At the r2SCAN on HSE06 geometries level, the Zr–La complex (Zr$_\text{Al}$–La$_\text{Al}$) in sapphire (alumina) (spin-1/2 center with charge 0 and roughly C3 symmetry) shows a N↑ − N↓ summed over all Al atoms of 0.02 electrons, a N↑ − N↓ summed over all La atoms of 0.12 electrons, a N↑ − N↓ summed over all O atoms of 0.28 electrons and a N↑ − N↓ summed over all Zr atoms of 0.59 electrons.